DFT results

Calculations on amorphous Ga15Se85 with r2SCAN+D3 (remark: a learned potential made the glass) yield a formation energy of -0.142 eV/atom.
With r2SCAN meta-GGA, we obtain for amorphous Si72Al28 oxynitride with 13% N (remark: a learned potential made the glass) a formation energy of -2.657 eV/atom.
Calculations on amorphous Ge31As9Se60 with r2SCAN+D3 (remark: a learned potential made the glass) yield a formation energy of -0.151 eV/atom.
Calculations on amorphous Si54Sr31Ti8Ta7 oxide with r2SCAN meta-GGA (remark: a learned potential made the glass) yield a formation energy of -3.090 eV/atom.
With r2SCAN meta-GGA, we obtain for amorphous La46Si39Ta15 oxynitride with 39% N (remark: a learned potential made the glass) a formation energy of -2.518 eV/atom.
Calculations on amorphous 57.7MgO-34SiO2-3.1Al2O3-5.2TiO2 (mol%) with r2SCAN meta-GGA (remark: a learned potential made the glass) yield a formation energy of -2.943 eV/atom.
With r2SCAN meta-GGA, we obtain for amorphous Si59Al41 oxynitride with 40% N (remark: a learned potential made the glass) a formation energy of -2.167 eV/atom.
With r2SCAN+D3, we obtain for amorphous Ge31Si11Sb10S48 (remark: a learned potential made the glass) a formation energy of -0.265 eV/atom.
Calculations on amorphous Si70Y25Al5 oxynitride with 26% N with r2SCAN meta-GGA (remark: a learned potential made the glass) yield a formation energy of -2.602 eV/atom.
Calculations on amorphous 25.8Al2O3-46.5MgO-27.7SiO2 (mol%) with r2SCAN meta-GGA (remark: a learned potential made the glass) yield a formation energy of -2.998 eV/atom.
Calculations on amorphous 72.6SiO2-27.4Al2O3 (mol%) with r2SCAN meta-GGA (remark: a learned potential made the glass) yield a formation energy of -2.972 eV/atom.
With r2SCAN+D3, we obtain for amorphous As40Sb15Te45 (remark: a learned potential made the glass) a formation energy of 0.077 eV/atom.
Calculations on amorphous As27Sb5Se35.4S32.6 with r2SCAN+D3 (remark: a learned potential made the glass) yield a formation energy of -0.036 eV/atom.
Calculations on amorphous As43Si9Te48 with r2SCAN+D3 (remark: a learned potential made the glass) yield a formation energy of 0.082 eV/atom.
With r2SCAN+D3, we obtain for amorphous Sb21Ga6Te73 (remark: a learned potential made the glass) a formation energy of -0.024 eV/atom.
Calculations on amorphous Si89Ta11 oxide with r2SCAN meta-GGA (remark: a learned potential made the glass) yield a formation energy of -2.924 eV/atom.